DFT results

At the PBE0-D3(BJ)//ωB97X-D3(BJ) level, the reaction of AlCl3 with HCOOH to form Al(HCOO)Cl2 and HCl in the gas phase (remark: the same calculation in ωB97M-V missed its lab check on activation energies) shows an activation enthalpy at 298 K (from separated reactants, singlet path) of -26.9 kJ/mol. According to r2SCAN+rVV10 on r2SCAN geometries, (0001) cleavage with H occupying interstitial sites on the fracture plane in SiC (silicon carbide) (space group #186) (polytype 4H, H areal density 24.4 atoms/nm² (2 per primitive in-plane cell), uncharged cell, interlayer spacing 1.89 Å at the cut, Si and C terminations on opposite sides) (remark: not checked against measurements; may depend on the slab's thickness; the guests by themselves already part the crystal) has a change in the rigid work of separation per H atom (from the pure crystal's) of -1.97 eV. At the PBE0-D3(BJ)//ωB97X-D3(BJ) level, the gas-phase ion-pair dissociation e⁻ + SiH3(CF3) → SiH2(CF3)⁺ (rearranged) + H⁻ + e⁻ (remark: not checked against measurements) shows a thermochemical threshold energy at 0 K of 10.05 eV. According to HSE06 on r2SCAN geometries, an O atom (bonded to 1 In and 2 Ga; 2.91 Å from the defect) at an O vacancy holding one H (charge -1; as H on metal; the missing O was bonded to 4 In; nearest metals Ga at 1.6 Å, In at 2.2 Å, In at 2.3 Å, In at 2.6 Å and In at 3.7 Å) in non-crystalline In-Ga oxide of metal composition In:Ga = 3:1 (remark: such values missed their lab check; a learned potential made the glass; it may ionize in a larger cell; metals trap two of the electrons, and in HSE06 such forms are almost never as stable as charge +1) has a quadrupole coupling C_Q of ¹⁷O of 4.91 MHz.